First-principles data

1. adsorbed TiI3 on the silicon-terminated (210) surface of TiSi (indexed with b < c < a): rev-vdW-DF2 d_min(Ti–Si), adsorbate Ti to surface Si 2.51 Å, shortest bond from adsorbate Ti to surface Ti 3.19 Å, d_min(I–Ti), adsorbate I to surface Ti 2.86 Å, longest intra-adsorbate Ti-I bond length 2.77 Å
2. aqueous oxidation of the Si-H bond of Si(OSiH3)(SiH3)2-H (a cluster model of silicon's native oxide) by peracetic acid, 1 M etchant, +3 explicit H2O, multi-step oxidation: LC-ωPBE-D3(BJ)/SMD//B3LYP-D4 (remark: this method missed its lab check) maximum Gibbs energy rise from the reactants or any minimum to a later transition state at 25 °C 117.9 kJ/mol, common logarithm of the transition-state theory (TST) rate per bond per second in 1 molar etchant at 25 °C -7.9
3. single H2 molecule in an interstitial position in amorphous InGaZnO4, EC − EF = 0 eV, reference: H2(g): HSE06 (relaxed in HSE06) (remark: a learned potential made the glass; not checked against measurements) formation energy SD across sites bordering voids (H2 undissociated, charge state 0) 0.09 eV
4. M-phase (P21/c) ZrO2 (-111) film with 8 layers of metal ions and vacuum on both sides, O → 2 F substitution, 4 per 44 Å² on each side: r²SCAN+rVV10 (remark: not checked against measurements) average bond length of surface F bonded to 1 cation 1.89 Å, average net Bader charge of F with 1 cation neighbor at the surface -0.65 e, average bond length of 2-fold coordinated surface F 2.15 Å, mean QTAIM charge of surface F with 2 nearest-neighbour cations -0.74 e, average bond length of 3-fold coordinated surface F 2.28 Å, mean QTAIM charge of surface F with 3 nearest-neighbour cations -0.78 e
5. RuCpEt(CO)2 adsorbed on amorphous HfO2 with 6.7 OH per nm², molecular adsorption, coverage 0.84 nm⁻²: HSE06-D3//r²SCAN+rVV10 (remark: not checked against measurements; one small patch, and a learned potential made the glass) ΔE_ads (negative means binding) -1.34 eV
6. the gas-phase reaction Zn(N(CH3)2)(C2H5) → ZnH(C2H5) + CH3NCH2: ωB97M(2)//PBE0-D3(BJ) (remark: not checked against measurements) enthalpy of reaction at 298 K 107.3 kJ/mol
7. aqueous oxidation of the Si-As bond of SiH2(OH)-AsH2 (a cluster model of arsenic-doped silicon) by H2O2, 1 M etchant, +3 explicit H2O, multi-step oxidation: ωB97M-V/C-PCM//B3LYP-D4 (remark: this method missed its lab check) maximum Gibbs energy rise from the reactants or any minimum to a later transition state at 25 °C 102.6 kJ/mol, common logarithm of the transition-state theory (TST) rate per bond per second in 1 molar etchant at 25 °C -5.2
8. gas-phase reaction Hf(CH3O)(MeCp)2(CH3) + SiH3OH → Hf(OSiH3)(CH3O)(MeCp)(CH3) + MeCpH, second reactant: a molecular model of a lone silanol, in its smallest model; surface modeled: silica; MeCpH: 1-methylcyclopentadiene: ωB97X-D3(BJ) Hf–C bond distance (reacting bond, first reactant) 2.50 Å, Mayer bond order in reactant 1 of the Hf–C bond involved in the reaction 1.63, Hirshfeld charge of Hf in the first reactant 0.56 e, length of the reacting H–O bond in the second reactant 0.96 Å, Mayer bond order of the reacting H-O bond in the second reactant 0.94
9. reaction TiI* + H* → Ti* + HI* on Al-terminated γ-TiAl(110): RPBE//rev-vdW-DF2 (remark: no saddle was found on the path; the top lies below the separated reactants or products) E_max(proposed path) − ΣE(separately adsorbed reactants) 2.42 eV
10. zinc-blende GeSi (F-43m), Be on Si's site: HSE06 (remark: a further charge may be stable) most positive stable charge state 0.00 e, lower end of the stable charge-state range -2 e
11. Ba (Cmcm), r2SCAN structure, axes a < c < b: PBEsol + Boltzmann transport with a constant mean free path (remark: the same calculation in r2SCAN missed its lab check; the structure isn't fully relaxed; the lattice has imaginary phonons at 295 K in one or more functionals) apparent Hall density at T = 295 K based on the magnitude of the average RH 0.524 ×10²² cm⁻³, Hall mobility per nanometre of carrier mean free path (T = 295 K) 3.62 cm²/(V s)
12. dissociation of adsorbed SiHBr into adsorbed SiH and Br on Mo(321): optB88-vdW//rev-vdW-DF2 (remark: the same calculation in rev-vdW-DF2 missed its lab check; no saddle, as the path falls straight to the products) top of the proposed energy profile, referenced to the adsorbed reactant 0.06 eV
13. isolated Pt adatom on Cu(111): transition-state theory on r²SCAN+rVV10 (remark: this method missed its lab check on barriers; only a scale, as the barrier is under 3 kT) per-path rate constant for hopping in the lowest-barrier direction at 25 °C 2.6e+11 s⁻¹, per-path rate constant for hopping in the lowest-barrier direction at 100 °C 3.9e+11 s⁻¹, per-path rate constant for hopping in the lowest-barrier direction at 250 °C 6.1e+11 s⁻¹, per-path rate constant for hopping in the lowest-barrier direction at 400 °C 7.9e+11 s⁻¹
14. a free-standing (-111) film of 6 cation layers cut from monoclinic (P21/c) HfO2, bare, doped with 1 La for Hf and 1 F for O per 44 Å² cell, dopants in the second cation layer: one-shot HSE06 on r²SCAN+rVV10 orbitals and geometries (remark: the same calculation in r2SCAN+rVV10 missed its lab check) ΔE_seg referenced to the film's central layers (negative if exothermic) -0.211 eV per La
15. Σ51 [1-10] symmetrical tilt boundary on the (551) plane in f.c.c. gold: PBEsol (remark: the same calculation in r2SCAN missed its lab check; a lower structure may exist) specific grain boundary energy 0.436 J/m2
16. a Ga dangling bond (backed by three N) near the interface of SiO2 on the polar faces of GaN, 0.7 Å into the GaN from interface 1, the Ga face, (0001), of GaN against SiO2, total charge 0, reaction: among the atoms of Ga• + HCl, a step that breaks O-H and forms Ga-Cl: HISS (remark: one path at one site in one model; a more direct path may be much lower; an end point may not be fully relaxed; no saddle lies above both ends; not checked against measurements) apparent activation energy relative to the separated neutral dangling bond and gas-phase HCl 0.76 eV
17. gaseous Ir(N2)⁻, singlet, anion of: (dinitrogen)iridium: ωB97X-D3(BJ) (remark: a ground state's spin is unsure) Hirshfeld atomic charge of Ir -0.68 e, Hirshfeld charge on the dinitrogen ligand -0.32 e
18. low quartz (silicon dioxide), Nb substituting for Si, net magnetization 2 μB (q = -1), 1 μB (q = -2): r2SCAN (remark: a lower electronic state was found; one vibration describes it poorly; from an extrapolated curve; such values missed their lab check) HR factor, q = -2, starting at the q = -1 geometry 65
19. isolated Al adatom on one pseudomorphic Al layer grown on Ru(0001): PBEsol (remark: not checked against measurements; the added element's arrangement is assumed) minimum activation energy for surface diffusion by hopping 0.211 eV
20. amorphous In-Ga-Zn oxide (In:Ga:Zn = 1:3:2), O atom (neighbours Ga at 1.91 Å (which has 4 O), Ga at 1.95 Å (4 O), Zn at 2.01 Å (4 O), In at 2.29 Å (5 O); 2.62 Å from the defect) at an O vacancy (charge 0; the missing O was bonded to 2 In, 1 Ga and 1 Zn; nearest metals In at 1.4 Å, Ga at 1.6 Å, In at 2.5 Å, Zn at 2.6 Å and Ga at 3.7 Å), 1 eV broadening, energy scale calibrated to ZnO's measured peak: r²SCAN with half a core hole (remark: such values missed their lab check; a learned potential made the glass) onset energy of the oxygen K-edge NEXAFS spectrum at the 0.25 Mb level 532.21 eV, O K-edge XAS centroid (528–548 eV) 538.99 eV, E_peak (O K-edge XAS, peak 1 of 2) 534.8 eV, O K-edge NEXAFS peak energy (2nd peak out of 2) 537.5 eV
21. In-Ga-Zn oxide (amorphous, 2:1:1 metal atomic ratio), In atom (bonded to 6 O; 3.77 Å from the defect) at an O vacancy holding one H (charge +1; as H on metal; the missing O was bonded to 2 In and 1 Ga; nearest metals In at 2.1 Å, In at 2.1 Å, Ga at 2.8 Å, Zn at 3.7 Å and Ga at 3.9 Å): HSE06 on r²SCAN geometries (remark: such values missed their lab check, which had only other elements; a learned potential made the glass; includes a lasting rearrangement of the glass) C_Q (e²qQ/h) of ¹¹⁵In 161 MHz
22. tantalum disilicide (P6_222), 0.2 at.% Si-rich: PBEsol + dilute-defect thermodynamics (remark: the same calculation in r2SCAN missed its lab check on diffusion in compounds; a lower path may exist) apparent activation energy for diffusion parallel to c by the Ta vacancy mechanism at 300 °C, formation and migration energies combined 5.28 eV, Ea = E_f + Em for diffusion along [001] mediated by Si antisite-vacancy pairs at 300 °C, effective value 4.52 eV, Q2V,eff (∥ c, 300 °C), E_f,2V + Em,2V 5.93 eV, c-axis effective activation energy for diffusion mediated by Ta interstitials at 300 °C, E_f + Em 9.65 eV
23. surface reaction Al(C2H5)(ads) + H(ads) → Al(ads) + C2H6(ads) on Al-terminated Al3Ti(110): harmonic transition-state theory on r²SCAN+rVV10//rev-vdW-DF2 (remark: the same calculation in rev-vdW-DF2 missed its lab check on barriers) log10 k_fwd (s⁻¹ per site, unit coverages) at 200 °C -5.7, log10 k_fwd (s⁻¹ per site, unit coverages) at 300 °C -2.4, log10 k_fwd (s⁻¹ per site, unit coverages) at 400 °C -0.1, log10 of the reverse reaction rate per site in s⁻¹ at unit coverages and 300 °C -2.7
24. β-Si3N4(0001) terminated by 6.0 OH and 6.0 NH per nm², after substitution of 2.0 OH per nm² by Cl, reaction OH(surface) + HCl(g) → Cl(surface) + H2O(g), surface unit cell of 1.50 nm²: RPBE//r²SCAN+rVV10 (remark: not checked against measurements; the starting surface has a lower form) average ΔE of reaction over the coverage range from zero to the present coverage 0.24 eV, avg. reaction energy, initial coverage 0.7 nm⁻², final coverage as stated 0.21 eV